Computed values

Q: What does HSE06 ΔSCF on r2SCAN geometries give for a hydroxyl's O at interstitial H (charge -1; with two electrons trapped on metals) in amorphous InGaZnO4 of low density (4.75 g/cm³) (remark: a learned potential made the glass; some sites may ionize in a larger cell; some sites aren't minima in HSE06; some sites include a lasting rearrangement of the glass; most sites are probably less stable than at charge +1)?
A: The O 1s ΔBE spread (1σ over 34 sites) is 0.53 eV.

Q: What does r2SCAN ΔSCF give for the O atom (of those within 4 Å) whose 1s level changes most at an O vacancy (charge +2) in amorphous In₂O₃ (remark: not checked against measurements; a learned potential made the glass; some sites aren't minima in HSE06; some sites include a lasting rearrangement of the glass)?
A: The O 1s ΔBE spread (1σ over 29 sites) is 0.38 eV.